Relaxed structures from a DFT study of interstitial H in amorphous In-Mg-Zn oxide (In:Mg:Zn = 3:1:2)

They can include metastable forms and reference structures, such as a clean host or a free molecule. Learned potentials proposed many of the starting structures, and made any amorphous part.

A periodic cell (HIn36Mg12O90Zn24, charge +1), relaxed in r2SCAN:
163
Lattice="12.8305 0 0 0 12.8305 0 0 0 12.8305" pbc="T T T"
In 11.191 5.949 0.049
O 8.8 9.123 0.011
O 8.67 2.763 0.109
O 0.924 2.959 0.238
O 6.93 11.05 0.169
O 6.385 1 0.317
O 0.393 6.255 0.288
Zn 10.482 3.074 0.565
O 4.636 8.727 0.614
Mg 2.567 8.916 0.662
Mg 1.509 4.721 0.823
In 6.769 9.093 0.772
O 3.535 4.54 0.972
Zn 0.336 11.232 0.987
Zn 9.86 0.182 1.079
In 10.573 9.598 1.098
In 4.485 1.141 1.239
Zn 0.098 1.677 1.252
In 4.446 6.594 1.269
O 11.166 11.558 1.421
O 11.14 7.624 1.541
O 0.896 9.465 1.572
In 7.495 2.263 1.705
O 11.052 1.618 1.779
O 10.611 4.606 1.753
In 8.685 5.911 1.831
O 6.847 7.175 1.846
O 2.483 7.25 1.824
Mg 0.328 7.546 1.814
O 0.697 0.045 1.936
Mg 6.779 12.033 1.857
O 8.258 0.412 2.411
O 3.075 1.778 2.609
O 5.621 2.608 2.562
O 7.905 4.157 2.63
O 6.405 10.131 2.653
H 6.754 7.442 2.794
O 5.099 12.583 2.786
O 1.394 4.519 2.889
In 3.381 3.853 2.974
O 9.717 9.499 3.075
Mg 11.862 12.721 3.075
O 4.71 5.7 3.175
O 2.648 11.13 3.283
In 2.039 0.22 3.513
Zn 6.155 4.345 3.465
Mg 10.678 7.758 3.558
In 9.904 3.877 3.661
O 9.517 6.126 3.737
In 4.591 10.586 3.665
Zn 2.411 7.006 3.755
In 1.116 9.737 3.787
Zn 7.916 9.68 3.762
O 0.071 7.747 3.858
O 12.356 11.006 4.034
Mg 4.828 1.381 4.072
O 3.081 8.777 4.344
O 10.459 0.05 4.506
In 8.433 0.535 4.514
O 0.361 0.953 4.59
O 7.311 7.988 4.551
O 8.596 2.611 4.818
O 4.349 3.352 4.756
In 0.606 4.58 4.771
In 10.44 10.655 4.797
O 11.457 3.896 5.025
Zn 8.051 6.255 5.01
O 8.232 11.269 4.976
Zn 4.669 5.981 5.136
O 3.354 0.643 5.337
O 6.511 5.033 5.345
O 2.529 5.772 5.267
O 6.376 0.881 5.362
O 10.461 8.568 5.491
O 5.237 10.331 5.663
Zn 1.69 1.325 6.027
In 6.763 2.96 6.012
In 11.745 0.464 6.097
In 12.389 7.997 6.059
O 0.954 9.495 6.113
O 12.657 5.956 6.284
In 6.513 8.737 6.272
Mg 6.699 11.703 6.317
O 1.37 3.226 6.366
Zn 3.426 3.659 6.406
O 4.802 7.491 6.369
In 3.129 9.069 6.419
Zn 10.81 5.02 6.463
O 9.204 5.974 6.587
Zn 4.647 0.73 6.788
O 11.166 11.292 6.81
Zn 9.517 7.891 7.115
Zn 1.749 5.955 7.183
O 0.744 0.083 7.295
O 4.976 2.582 7.274
O 11.084 1.877 7.438
Mg 0.482 10.93 7.42
O 7.682 10.288 7.467
O 8.361 0.328 7.621
O 7.775 3.463 7.736
O 7.619 7.67 7.798
O 5.415 12.187 7.828
In 12.563 3.258 7.858
O 3.417 4.921 7.932
O 2.495 7.618 7.958
In 9.455 11.409 8.006
Mg 9.19 2.125 8.063
In 7.837 5.502 8.133
O 11.27 7.882 8.065
O 2.635 10.364 8.051
In 4.449 6.787 8.31
O 10.832 4.487 8.506
O 0.713 5 8.626
Zn 5.131 3.739 8.779
Zn 1.496 0.692 8.908
Mg 4.115 11.245 8.944
Zn 6.938 12.816 8.889
O 5.887 5.504 9.098
O 5.017 8.672 9.134
In 11.925 6.169 9.179
In 7.131 9.228 9.288
O 0.069 10.361 9.314
O 0.942 2.451 9.426
Zn 2.249 4.18 9.501
In 1.829 9.027 9.486
O 3.002 12.781 9.67
O 10.297 11.923 9.83
O 9.242 9.184 9.906
In 11.432 8.915 10.023
O 9.05 2.344 10.062
O 3.836 3.136 10.121
O 8.448 5.647 10.127
O 0.408 7.62 10.052
O 7.25 11.213 10.154
O 6.096 0.978 10.315
Zn 9.733 4.19 10.352
Zn 4.122 1.319 10.462
Zn 10.076 0.889 10.792
O 10.928 6.963 10.935
O 4.381 10.721 10.919
In 12.24 11.713 10.884
Mg 6.59 5.764 11.016
O 6.828 8.033 11.174
O 11.97 0.92 11.274
In 0.051 2.796 11.266
O 2.119 4.958 11.314
In 8.914 7.526 11.279
In 4.681 8.518 11.275
In 7.352 2.245 11.444
In 8.984 10.861 11.43
Zn 1.409 6.748 11.495
O 2.558 8.434 11.45
Zn 2.782 11.806 11.485
O 6.169 3.932 11.626
O 11.212 4.024 11.672
In 5.869 12.114 11.652
In 4.12 4.364 11.823
O 11.154 10.102 11.791
O 4.858 6.366 11.985
O 1.09 11.322 12.025
O 3.929 0.361 12.242
O 9.078 12.796 12.182
O 9.031 6.052 12.717

A periodic cell (HIn36Mg12O90Zn24, charge +1), relaxed in HSE06:
163
Lattice="12.8305 0 0 0 12.8305 0 0 0 12.8305" pbc="T T T"
O 8.775 9.141 0.012
O 8.655 2.735 0.102
In 11.197 5.959 0.062
O 0.9 2.959 0.218
O 6.864 11.051 0.198
O 6.381 1.014 0.312
O 0.387 6.261 0.295
Zn 10.46 3.084 0.569
O 4.648 8.712 0.603
Mg 2.595 8.901 0.662
Mg 1.494 4.713 0.809
In 6.757 9.108 0.805
O 3.518 4.533 0.963
Zn 0.356 11.236 0.982
Zn 9.885 0.165 1.081
In 10.542 9.604 1.098
In 4.499 1.133 1.246
Zn 0.128 1.688 1.297
In 4.424 6.588 1.264
O 11.19 11.533 1.427
O 11.166 7.663 1.549
O 0.96 9.488 1.584
O 11.067 1.615 1.74
In 7.498 2.247 1.702
O 10.596 4.615 1.754
In 8.659 5.895 1.825
O 2.489 7.248 1.823
Mg 0.342 7.582 1.8
O 6.879 7.203 1.862
Mg 6.772 12.039 1.867
O 0.718 0.044 1.96
O 8.259 0.407 2.41
O 3.075 1.785 2.58
O 5.633 2.594 2.551
O 7.905 4.145 2.612
O 6.397 10.145 2.678
H 6.786 7.46 2.807
O 5.101 12.598 2.8
O 1.372 4.485 2.891
In 3.359 3.861 2.957
O 4.721 5.695 3.141
O 9.701 9.514 3.078
Mg 11.89 12.684 3.083
Zn 6.144 4.328 3.448
O 2.671 11.157 3.363
In 2.065 0.244 3.522
Mg 10.647 7.77 3.543
In 9.898 3.904 3.657
O 9.497 6.136 3.717
In 4.61 10.629 3.703
Zn 2.321 7.036 3.773
Zn 7.907 9.699 3.794
In 1.14 9.757 3.79
O 0.154 7.744 3.854
O 12.358 10.975 4.039
Mg 4.84 1.414 4.071
O 3.061 8.785 4.382
O 10.477 0.046 4.499
In 8.452 0.541 4.498
O 0.374 0.925 4.602
O 7.318 8.005 4.581
O 4.324 3.374 4.719
O 8.614 2.609 4.785
In 0.602 4.564 4.774
In 10.449 10.656 4.791
O 11.448 3.924 5.005
Zn 8.043 6.26 5.013
O 8.261 11.292 4.995
Zn 4.662 5.991 5.097
O 3.366 0.682 5.34
O 6.513 5.017 5.316
O 2.521 5.756 5.255
O 6.402 0.912 5.356
O 10.486 8.567 5.473
O 5.289 10.347 5.66
Zn 1.685 1.304 6.045
In 6.812 2.975 6.01
In 12.394 7.989 6.044
In 11.745 0.472 6.092
O 0.93 9.491 6.147
O 12.661 5.962 6.267
In 6.495 8.733 6.285
Mg 6.722 11.699 6.331
O 1.354 3.217 6.37
Zn 3.427 3.663 6.384
O 4.791 7.489 6.362
In 3.085 9.044 6.439
Zn 10.809 5.024 6.468
O 9.199 5.98 6.588
Zn 4.698 0.759 6.767
O 11.155 11.307 6.8
Zn 9.525 7.887 7.105
O 5.012 2.618 7.242
Zn 1.751 5.936 7.177
O 0.728 0.077 7.315
O 11.095 1.889 7.422
Mg 0.43 10.928 7.427
O 7.7 10.285 7.483
O 8.363 0.334 7.648
O 7.84 3.485 7.704
O 7.614 7.671 7.787
O 5.418 12.198 7.824
In 12.567 3.26 7.871
O 3.416 4.913 7.934
O 2.494 7.602 7.965
In 9.451 11.421 7.984
Mg 9.203 2.123 8.073
In 7.846 5.508 8.14
O 11.274 7.872 8.063
O 2.653 10.335 8.066
In 4.45 6.781 8.292
O 10.85 4.491 8.506
O 0.706 5.003 8.62
Zn 5.084 3.751 8.77
Zn 1.466 0.702 8.935
Mg 4.102 11.274 8.938
Zn 6.936 12.785 8.909
O 5.889 5.502 9.066
O 5.032 8.631 9.145
In 11.93 6.171 9.178
In 7.136 9.207 9.289
O 0.057 10.345 9.318
O 0.916 2.467 9.451
Zn 2.231 4.186 9.524
In 1.823 9.016 9.483
O 2.991 12.799 9.67
O 10.275 11.875 9.814
O 9.239 9.144 9.918
In 11.425 8.894 10.021
O 9.032 2.333 10.07
O 3.829 3.136 10.14
O 8.441 5.641 10.131
O 0.402 7.623 10.054
O 7.24 11.179 10.173
O 6.099 0.961 10.335
Zn 9.732 4.18 10.353
Zn 4.123 1.318 10.486
Zn 10.034 0.846 10.783
O 10.926 6.946 10.93
O 4.378 10.722 10.903
In 12.215 11.681 10.883
Mg 6.569 5.778 10.984
O 11.945 0.886 11.189
O 6.833 8.006 11.15
In 12.825 2.748 11.278
O 2.146 4.994 11.314
In 8.908 7.512 11.284
In 4.69 8.519 11.27
In 7.325 2.264 11.443
O 2.567 8.448 11.442
In 8.989 10.828 11.405
Zn 1.411 6.764 11.504
Zn 2.78 11.812 11.477
O 6.159 3.948 11.605
O 11.205 4.02 11.677
In 5.859 12.101 11.655
In 4.12 4.381 11.823
O 11.148 10.075 11.784
O 4.859 6.369 11.997
O 1.073 11.365 12.011
O 9.103 12.728 12.193
O 3.936 0.35 12.259
O 9.067 6.081 12.739

A periodic cell (In36Mg12O90Zn24), relaxed in r2SCAN:
162
Lattice="12.8305 0 0 0 12.8305 0 0 0 12.8305" pbc="T T T"
O 8.79 9.108 0.031
O 8.691 2.719 0.126
In 11.196 5.937 0.142
O 6.896 11.013 0.223
O 6.381 1.008 0.326
O 0.971 2.933 0.255
O 0.409 6.257 0.314
Zn 10.499 3.058 0.601
O 4.592 8.784 0.574
Mg 2.578 8.877 0.656
Mg 1.528 4.72 0.829
In 6.736 9.05 0.854
O 3.571 4.542 0.979
Zn 0.353 11.203 1.004
Zn 9.863 0.153 1.098
In 10.569 9.591 1.102
Zn 0.121 1.642 1.238
In 4.554 6.606 1.244
In 4.486 1.134 1.259
O 11.187 11.536 1.434
O 6.658 7.062 1.479
O 11.182 7.652 1.551
O 0.943 9.452 1.603
In 7.502 2.249 1.725
O 11.083 1.558 1.762
O 10.719 4.556 1.783
In 8.417 6.019 1.806
O 2.538 7.22 1.816
O 0.726 0.019 1.949
Mg 0.358 7.534 1.86
Mg 6.766 11.997 1.908
O 8.251 0.389 2.422
O 3.071 1.774 2.625
O 5.624 2.59 2.58
O 7.868 4.176 2.59
O 6.388 10.123 2.718
O 5.078 12.571 2.81
O 1.399 4.524 2.892
In 3.377 3.849 2.981
O 9.698 9.513 3.075
Mg 11.873 12.717 3.075
O 4.645 5.702 3.225
O 2.634 11.122 3.407
In 2.043 0.217 3.541
Zn 6.128 4.346 3.464
Mg 10.659 7.766 3.542
In 9.869 3.972 3.622
O 9.431 6.176 3.645
Zn 2.627 6.943 3.725
In 4.577 10.554 3.711
In 1.105 9.703 3.818
Zn 7.906 9.653 3.805
O 12.821 7.769 3.879
Mg 4.827 1.378 4.094
O 12.36 11.008 4.059
O 3.101 8.749 4.359
O 10.464 0.054 4.507
In 8.441 0.546 4.52
O 0.364 0.963 4.599
O 7.422 8.061 4.746
O 8.572 2.634 4.755
O 4.35 3.34 4.764
In 0.59 4.615 4.763
In 10.432 10.658 4.798
O 11.428 3.95 4.997
Zn 8.036 6.279 5.005
O 8.23 11.29 5.003
Zn 4.721 5.973 5.181
O 6.524 5.027 5.339
O 2.532 5.754 5.292
O 3.354 0.659 5.369
O 6.381 0.883 5.381
O 10.45 8.579 5.498
O 5.202 10.335 5.727
Zn 1.687 1.346 6.04
In 6.78 2.963 6.015
In 11.75 0.46 6.098
In 12.369 7.994 6.063
O 0.956 9.48 6.129
O 12.656 5.958 6.303
Mg 6.699 11.72 6.34
O 1.352 3.242 6.368
Zn 3.414 3.694 6.396
O 4.801 7.479 6.403
In 6.489 8.762 6.376
In 3.129 9.066 6.436
Zn 10.804 5.011 6.48
O 9.199 5.971 6.575
Zn 4.65 0.752 6.815
O 11.166 11.296 6.818
Zn 9.496 7.897 7.097
Zn 1.735 5.962 7.197
O 0.745 0.083 7.302
O 4.985 2.606 7.274
O 11.084 1.881 7.431
Mg 0.488 10.927 7.428
O 7.677 10.314 7.516
O 8.367 0.341 7.655
O 7.808 3.464 7.728
In 12.558 3.263 7.867
O 7.641 7.668 7.856
O 5.419 12.209 7.853
O 3.404 4.922 7.957
O 2.491 7.619 7.976
In 9.463 11.42 8.021
Mg 9.205 2.131 8.1
O 11.25 7.871 8.074
O 2.619 10.371 8.062
In 7.865 5.5 8.154
In 4.438 6.793 8.348
O 10.815 4.478 8.514
O 0.696 5.003 8.643
Zn 5.113 3.748 8.784
Zn 1.494 0.69 8.918
Mg 4.117 11.24 8.946
Zn 6.947 12.808 8.924
O 5.896 5.498 9.074
O 5.014 8.707 9.114
In 11.898 6.16 9.205
In 7.149 9.221 9.329
O 0.053 10.358 9.321
O 0.938 2.449 9.429
Zn 2.236 4.171 9.505
In 1.811 9.028 9.495
O 3 12.783 9.679
O 10.297 11.931 9.847
O 9.25 9.176 9.95
In 11.423 8.9 10.042
O 9.047 2.343 10.095
O 3.831 3.126 10.129
O 0.397 7.609 10.052
O 8.44 5.621 10.16
O 7.251 11.211 10.195
O 6.1 0.978 10.343
Zn 9.733 4.188 10.419
Zn 4.128 1.309 10.483
Zn 10.069 0.888 10.839
O 4.386 10.736 10.914
In 12.237 11.717 10.895
Mg 6.545 5.802 11.002
O 10.927 6.954 10.967
O 6.827 7.981 11.113
O 11.976 0.93 11.283
In 0.074 2.812 11.286
O 2.061 4.917 11.33
In 8.908 7.494 11.329
In 4.674 8.539 11.269
O 2.536 8.438 11.436
In 7.335 2.274 11.465
Zn 1.397 6.739 11.502
In 8.991 10.834 11.453
Zn 2.787 11.795 11.494
O 6.159 3.963 11.642
O 11.23 4.016 11.694
In 5.881 12.106 11.691
In 4.094 4.368 11.819
O 11.165 10.101 11.805
O 4.758 6.383 11.872
O 1.089 11.33 12.033
O 9.079 12.759 12.208
O 3.928 0.353 12.262
O 9.093 6.013 12.762

A periodic cell (HIn36Mg12O90Zn24, charge -1), relaxed in r2SCAN:
163
Lattice="12.8305 0 0 0 12.8305 0 0 0 12.8305" pbc="T T T"
O 8.771 9.085 0.013
O 6.917 10.992 0.036
In 11.09 5.891 0.127
O 8.609 2.776 0.223
O 6.355 0.912 0.304
O 0.997 3.011 0.345
O 0.299 6.202 0.291
O 4.588 8.796 0.497
Mg 2.569 8.778 0.635
Zn 10.475 2.976 0.667
Mg 1.617 4.846 0.843
In 6.738 9.077 0.835
O 3.655 4.54 0.99
Zn 0.333 11.109 0.986
Zn 9.946 0.199 1.109
In 10.519 9.577 1.101
In 4.366 1.044 1.179
In 4.556 6.619 1.212
Zn 0.447 1.589 1.37
O 11.196 11.508 1.443
O 6.632 7.106 1.521
O 11.106 7.618 1.496
O 0.963 9.381 1.615
O 11.29 1.525 1.679
O 2.473 7.055 1.666
Mg 6.855 12.132 1.665
In 7.334 2.366 1.762
O 10.443 4.551 1.798
In 8.312 5.912 1.78
Mg 0.28 7.485 1.838
O 0.844 12.687 1.967
O 8.267 0.524 2.369
O 5.376 2.479 2.382
O 2.835 1.675 2.499
O 6.69 10.336 2.559
O 5.053 12.546 2.716
O 7.548 4.241 2.772
In 3.459 3.66 2.873
O 1.54 4.616 2.966
O 9.709 9.495 3.09
Mg 11.959 12.678 3.051
H 4.689 8.781 3.163
O 4.597 5.953 3.302
Mg 10.582 7.735 3.499
In 2.124 0.017 3.617
O 9.308 6.206 3.645
In 4.8 10.606 3.594
In 9.74 4.034 3.692
Zn 2.537 6.454 3.683
O 12.59 7.715 3.848
In 1.061 9.549 3.827
Zn 7.929 9.682 3.836
O 2.731 10.916 3.808
Zn 5.97 4.679 3.904
O 12.406 10.962 4.033
Mg 4.939 1.335 4.053
Zn 5.065 7.598 4.272
In 8.525 0.531 4.442
O 10.549 0.073 4.455
O 2.61 8.226 4.483
O 0.436 0.915 4.557
O 4.566 3.362 4.627
O 7.094 8.043 4.642
O 8.619 2.608 4.762
In 0.547 4.436 4.843
In 10.494 10.647 4.8
O 11.358 3.92 4.979
O 8.373 11.299 5.031
Zn 8.029 6.383 5.088
O 3.41 0.757 5.309
O 6.467 0.885 5.317
O 2.366 5.395 5.436
O 10.318 8.591 5.536
O 5.502 10.553 5.551
O 6.704 5.051 5.687
Zn 1.737 1.369 6.032
In 12.235 7.896 6.028
In 11.802 0.506 6.066
In 6.889 2.929 6.052
Zn 3.658 4.038 6.194
O 0.744 9.427 6.203
O 4.735 7.769 6.276
Mg 6.82 11.852 6.327
O 12.567 5.899 6.39
In 2.842 8.917 6.412
In 6.496 8.944 6.423
O 1.11 3.108 6.469
Zn 10.778 4.939 6.523
O 9.25 6.019 6.609
Zn 4.656 0.8 6.794
O 11.183 11.341 6.814
O 5.026 2.653 7.189
Zn 9.466 7.931 7.201
O 0.766 0.056 7.278
Zn 1.658 5.85 7.252
Mg 0.378 10.916 7.438
O 11.058 1.788 7.497
O 7.72 10.355 7.537
O 8.327 0.329 7.626
O 7.88 3.401 7.787
O 7.583 7.696 7.799
O 5.401 12.236 7.812
In 12.503 3.188 8.009
O 3.428 4.904 7.97
In 7.788 5.465 8.037
O 2.442 7.518 8.004
O 2.567 10.299 8.012
In 9.489 11.45 8.012
In 4.473 6.794 8.138
O 11.208 7.879 8.118
Mg 9.212 2.064 8.167
O 10.791 4.421 8.56
Zn 5.051 3.76 8.735
O 0.664 4.958 8.746
Mg 4.076 11.208 8.835
Zn 1.44 0.697 8.91
Zn 6.917 12.816 8.908
O 5.873 5.509 9.013
O 5.016 8.67 9.054
In 11.854 6.147 9.187
In 7.134 9.223 9.327
O 0.022 10.342 9.339
In 1.774 8.982 9.479
O 0.932 2.422 9.555
Zn 2.228 4.159 9.552
O 2.973 12.751 9.6
O 10.266 11.926 9.864
O 9.223 9.174 9.955
O 3.824 3.115 10.123
O 8.419 5.631 10.067
O 0.347 7.592 10.068
In 11.391 8.882 10.075
O 7.234 11.229 10.136
O 9.031 2.303 10.157
O 6.065 0.985 10.319
Zn 4.088 1.284 10.4
Zn 9.673 4.183 10.411
O 4.339 10.693 10.805
Zn 10.087 0.872 10.87
Mg 6.549 5.771 10.928
In 12.211 11.689 10.907
O 10.881 6.915 10.967
O 6.808 7.979 11.078
In 4.653 8.483 11.204
O 11.989 0.899 11.27
In 8.869 7.475 11.303
In 0.048 2.786 11.412
O 2.105 4.932 11.386
O 2.514 8.396 11.41
Zn 2.74 11.723 11.39
In 7.328 2.206 11.515
Zn 1.341 6.713 11.505
In 8.918 10.842 11.469
O 6.182 3.932 11.612
In 5.797 12.072 11.59
O 11.155 3.955 11.747
In 4.133 4.352 11.815
O 11.133 10.092 11.82
O 4.799 6.358 11.857
O 1.072 11.274 12.022
O 3.86 0.302 12.173
O 9.101 12.763 12.251
O 8.977 5.976 12.722

A periodic cell (HIn36Mg12O90Zn24, charge -1), relaxed in HSE06:
163
Lattice="12.8305 0 0 0 12.8305 0 0 0 12.8305" pbc="T T T"
O 8.759 9.092 0.027
O 6.88 10.984 0.046
In 11.101 5.895 0.144
O 8.592 2.749 0.207
O 6.363 0.91 0.3
O 0.994 2.976 0.309
O 0.303 6.198 0.307
O 4.591 8.793 0.491
Mg 2.583 8.774 0.642
Zn 10.451 2.985 0.661
Mg 1.6 4.812 0.819
In 6.727 9.084 0.852
O 3.645 4.537 0.99
Zn 0.35 11.109 0.986
Zn 9.96 0.167 1.112
In 10.504 9.571 1.109
In 4.395 1.024 1.188
In 4.551 6.623 1.213
Zn 0.417 1.583 1.375
O 6.626 7.115 1.519
O 11.126 7.634 1.495
O 11.21 11.477 1.456
O 11.279 1.52 1.644
O 0.992 9.386 1.623
O 2.486 7.067 1.681
Mg 6.858 12.124 1.665
In 7.341 2.346 1.756
O 10.466 4.546 1.797
In 8.29 5.923 1.782
Mg 0.294 7.495 1.843
O 0.84 12.687 1.986
O 8.267 0.514 2.368
O 5.389 2.477 2.369
O 2.857 1.645 2.483
O 6.691 10.335 2.567
O 7.556 4.232 2.729
O 5.069 12.546 2.724
In 3.413 3.63 2.845
O 1.519 4.584 2.958
O 9.71 9.492 3.101
Mg 11.976 12.635 3.07
H 4.673 8.807 3.175
O 4.611 5.989 3.296
Mg 10.591 7.737 3.492
In 2.13 0.023 3.62
O 9.299 6.212 3.626
In 4.805 10.62 3.61
In 9.746 4.049 3.673
Zn 2.57 6.47 3.687
Zn 5.947 4.645 3.842
O 12.595 7.727 3.849
In 1.078 9.554 3.822
Zn 7.93 9.699 3.848
O 2.739 10.934 3.804
Mg 4.94 1.352 4.045
O 12.408 10.931 4.051
Zn 5.11 7.61 4.281
In 8.542 0.532 4.426
O 10.56 0.064 4.456
O 2.596 8.245 4.511
O 0.436 0.88 4.569
O 4.52 3.37 4.577
O 8.636 2.604 4.716
O 7.105 8.059 4.671
In 0.539 4.453 4.839
In 10.5 10.64 4.804
O 11.351 3.977 4.959
O 8.393 11.318 5.043
Zn 8.024 6.378 5.085
O 3.407 0.777 5.308
O 6.484 0.913 5.31
O 2.353 5.4 5.419
O 10.333 8.598 5.547
O 5.544 10.565 5.539
O 6.702 5.023 5.609
Zn 1.722 1.362 6.035
In 6.94 2.947 6.036
In 12.243 7.907 6.017
In 11.799 0.503 6.071
Zn 3.691 4.077 6.162
O 0.74 9.425 6.241
O 4.737 7.801 6.295
Mg 6.83 11.866 6.327
O 1.066 3.104 6.449
O 12.57 5.923 6.386
In 2.826 8.909 6.434
In 6.499 8.961 6.439
Zn 10.778 4.969 6.524
O 9.231 6.026 6.615
Zn 4.694 0.839 6.766
O 11.17 11.352 6.814
O 5.071 2.693 7.154
Zn 1.664 5.846 7.247
Zn 9.477 7.928 7.207
O 0.751 0.055 7.295
O 11.058 1.798 7.483
Mg 0.349 10.916 7.451
O 8.32 0.332 7.646
O 7.722 10.359 7.554
O 7.939 3.431 7.747
O 7.584 7.705 7.801
O 5.389 12.254 7.803
In 12.499 3.198 8.004
O 3.439 4.919 7.951
O 2.448 7.514 8.014
O 2.583 10.282 8.036
In 9.48 11.463 7.995
In 7.809 5.474 8.068
In 4.479 6.803 8.137
O 11.21 7.868 8.134
Mg 9.215 2.062 8.167
O 10.811 4.436 8.562
Zn 5.023 3.772 8.72
O 0.666 4.962 8.736
Mg 4.051 11.256 8.84
Zn 1.41 0.708 8.929
Zn 6.905 12.778 8.919
O 5.882 5.513 8.989
O 5.032 8.632 9.088
In 11.87 6.151 9.194
In 7.138 9.202 9.339
O 0.012 10.328 9.35
In 1.767 8.974 9.482
O 0.897 2.438 9.564
Zn 2.21 4.165 9.577
O 2.957 12.782 9.613
O 10.244 11.879 9.853
O 9.215 9.137 9.981
O 3.82 3.129 10.129
O 8.415 5.62 10.089
O 0.345 7.595 10.081
In 11.382 8.862 10.082
O 9.013 2.29 10.156
O 7.224 11.198 10.152
O 6.066 0.968 10.334
Zn 4.09 1.297 10.427
Zn 9.681 4.169 10.41
O 4.331 10.704 10.796
Zn 10.044 0.826 10.853
Mg 6.533 5.781 10.912
In 12.185 11.657 10.912
O 10.88 6.896 10.97
O 6.815 7.963 11.084
O 11.96 0.864 11.207
In 4.653 8.488 11.21
In 8.868 7.461 11.323
In 12.828 2.731 11.415
O 2.129 4.958 11.394
O 2.518 8.411 11.409
Zn 2.736 11.743 11.395
In 7.304 2.219 11.508
Zn 1.348 6.728 11.525
In 8.912 10.808 11.463
O 6.168 3.938 11.591
In 5.79 12.059 11.591
O 11.158 3.949 11.748
In 4.133 4.37 11.818
O 11.128 10.065 11.819
O 4.801 6.362 11.871
O 1.056 11.313 12.016
O 3.874 0.303 12.19
O 9.124 12.7 12.259
O 9.004 5.997 12.756

A periodic cell (In36Mg12O90Zn24), relaxed in r2SCAN:
162
Lattice="12.8305 0 0 0 12.8305 0 0 0 12.8305" pbc="T T T"
O 8.8 9.099 0.024
O 8.654 2.706 0.213
In 11.15 5.899 0.162
O 6.886 10.984 0.195
O 0.973 2.895 0.278
O 0.367 6.219 0.296
O 6.354 0.933 0.367
Zn 10.497 2.99 0.647
Mg 2.55 8.833 0.645
O 4.559 8.766 0.559
Mg 1.512 4.705 0.806
In 6.728 9.017 0.79
O 3.559 4.533 0.987
Zn 0.283 11.152 0.963
Zn 9.843 0.143 1.132
In 10.538 9.55 1.13
In 4.528 6.592 1.218
In 4.424 1.086 1.254
Zn 0.232 1.541 1.267
O 6.627 7.065 1.506
O 11.147 11.492 1.464
O 11.182 7.621 1.563
O 0.933 9.427 1.616
O 11.155 1.492 1.74
In 7.413 2.261 1.778
O 10.597 4.531 1.805
In 8.333 5.926 1.805
O 2.489 7.179 1.809
Mg 0.357 7.477 1.858
Mg 6.724 11.998 1.864
O 0.754 12.72 1.991
O 8.211 0.379 2.426
O 5.501 2.539 2.542
O 2.939 1.688 2.572
O 7.71 4.165 2.697
O 6.383 10.098 2.671
O 4.988 12.5 2.805
In 3.304 3.745 2.92
O 1.368 4.533 2.877
O 9.632 9.437 3.101
Mg 11.864 12.689 3.093
O 4.63 5.833 3.244
Mg 10.629 7.719 3.544
In 2.058 0.097 3.604
O 9.36 6.182 3.647
In 9.782 3.967 3.655
Zn 5.951 4.353 3.677
Zn 2.652 6.741 3.711
In 4.605 10.489 3.717
Zn 7.84 9.569 3.782
In 0.978 9.66 3.792
O 2.6 10.968 3.756
O 12.77 7.746 3.884
Mg 4.824 1.343 4.104
O 12.276 10.966 4.077
O 3.547 8.502 4.31
O 10.442 0.016 4.527
In 8.429 0.491 4.512
Zn 5.195 7.152 4.547
O 0.356 0.903 4.593
O 4.317 3.325 4.665
O 7.072 7.949 4.676
O 8.605 2.57 4.764
In 0.513 4.595 4.77
In 10.363 10.624 4.821
O 11.361 3.95 4.999
Zn 8.025 6.24 5.043
O 8.195 11.203 5.008
O 2.317 5.682 5.315
O 3.347 0.676 5.368
O 6.402 0.855 5.358
O 6.614 4.972 5.432
O 10.401 8.548 5.525
O 5.249 10.382 5.737
Zn 1.687 1.41 6.016
O 1.024 9.412 6.043
In 11.76 0.419 6.108
In 6.885 2.942 6.056
In 12.343 7.984 6.075
Zn 3.489 4.053 6.194
O 1.258 3.244 6.365
O 12.545 5.958 6.363
In 3.2 9.052 6.378
Mg 6.675 11.782 6.351
Zn 10.756 4.981 6.512
O 4.9 7.598 6.454
In 6.581 8.874 6.473
O 9.193 6.004 6.615
Zn 4.623 0.825 6.829
O 11.157 11.258 6.824
O 5.053 2.657 7.189
Zn 1.667 5.971 7.212
Zn 9.529 7.889 7.193
O 0.773 0.057 7.273
Mg 0.592 10.895 7.396
O 11.098 1.827 7.465
O 7.661 10.368 7.577
O 8.364 0.336 7.668
O 7.903 3.448 7.768
In 12.547 3.249 7.877
O 3.4 4.92 7.938
O 2.504 7.61 7.933
O 7.675 7.701 7.904
O 5.394 12.269 7.863
O 2.629 10.346 8.012
In 9.479 11.43 8.046
O 11.271 7.903 8.108
Mg 9.243 2.096 8.157
In 7.833 5.486 8.151
In 4.457 6.767 8.286
O 10.809 4.449 8.549
Zn 5.063 3.75 8.716
O 0.694 4.996 8.664
Zn 1.465 0.699 8.896
Mg 4.085 11.27 8.918
Zn 6.94 12.818 8.938
O 5.889 5.476 9.084
O 5.028 8.658 9.143
In 11.888 6.15 9.194
O 0.086 10.335 9.295
O 0.928 2.447 9.45
In 7.14 9.23 9.399
Zn 2.233 4.147 9.495
In 1.83 8.988 9.463
O 2.969 12.784 9.668
O 10.307 11.927 9.869
O 0.4 7.585 10.041
O 9.255 9.175 9.971
O 3.838 3.121 10.109
In 11.444 8.888 10.077
O 9.051 2.318 10.152
O 8.428 5.619 10.163
O 7.261 11.224 10.211
O 6.093 0.977 10.366
Zn 9.72 4.177 10.43
Zn 4.118 1.299 10.466
Zn 10.097 0.879 10.885
O 4.368 10.724 10.879
In 12.261 11.699 10.858
Mg 6.541 5.765 11.015
O 10.925 6.929 10.974
O 6.82 7.994 11.187
O 12.006 0.901 11.282
In 0.066 2.799 11.311
O 2.052 4.874 11.347
In 8.909 7.477 11.327
In 4.643 8.509 11.258
O 2.513 8.405 11.427
In 7.339 2.236 11.519
Zn 1.374 6.698 11.49
In 9.003 10.836 11.474
Zn 2.77 11.775 11.473
O 6.162 3.935 11.705
O 11.2 3.973 11.74
In 5.857 12.088 11.682
In 4.096 4.335 11.82
O 11.19 10.099 11.819
O 4.75 6.352 11.867
O 1.085 11.289 12.03
O 3.898 0.339 12.239
O 9.076 12.759 12.232
O 9.053 6.01 12.775
